Task: estimate the PBEsol result for Si: silicon with 3 N added, in charge state +1, structure 8cc713.
Answer: E − E_start -2.84 eV

Q: What does PBEsol give for HfO2: polar orthorhombic HfO2 with 1 Sr and 2 H added, and 1 Hf and 1 O removed, in charge state +1, structure 4bd2af?
A: The E − E_start is -0.35 eV.